{"compound": "ZrTiAs2Te2", "space_group": "Imm2", "system": "neutral As-on-Ti antisite, 30-atom cell, from the pure elements", "method": "r2SCAN+SOC", "remark": "doubtful: it includes the strain energy of another functional's geometry", "formation energy [eV]": 4.29}
{"compound": "Ta₂W₃C₅", "space_group": "P-6m2", "system": "neutral V_W defect (site 2 of 2), 40-atom cell", "method": "HISS", "density of states within about 0.4 eV of the Fermi level [states/eV per atom]": 0.314}
{"compound": "VTlF₂", "space_group": "R-3m", "method": "r²SCAN", "remark": "doubtful", "mean Fermi velocity [10⁵ m/s]": 9.530}
{"compound": "WPd₄Au", "space_group": "Pmmm", "method": "SevenNet-0 (machine-learned potential)", "lowest optical phonon at the zone centre (negative if imaginary) [cm⁻¹]": 41.37}